Calculated properties

1. monoclinic β-Ga2O3 (C2/m) with 8.33% of the Ga atoms replaced by Mo (3.2×10²¹ cm⁻³), ordered array of neutral impurities, 6 nearest-neighbor O, pure host's r2SCAN lattice, spin-orbit coupling neglected: TASK on r2SCAN geometries (remark: not checked against measurements) mean energy of the majority-spin Mo d level in the conduction band (above the valence band edge) 6.90 eV, bottom of the majority-spin Mo d level in the conduction band (above the valence band edge) 6.18 eV, top of the majority-spin Mo d level in the conduction band (above the valence band edge) 7.72 eV, filling of the majority-spin Mo d level in the conduction band 0.0 %, share on Mo of the majority-spin Mo d level in the conduction band 53 %